{"compound": "Sc2GaAlO6", "space_group": "R3, no. 146", "method": "revTPSS", "calculated Eg [eV]": 4.9}
{"compound": "KClF4", "space_group": "I4/mcm, no. 140", "method": "DFT (PBEsol)", "static dielectric constant κ": 7}
{"compound": "BiSi2TaO8", "space_group": "I-4m2", "method": "HSE06@PBE", "calculated direct band gap [eV]": 3.117}
{"compound": "HfSn3Se8", "space_group": "Cmmm", "method": "DFT (PBEsol)", "longest Se bond length in the first coordination shell [Å]": 3.125}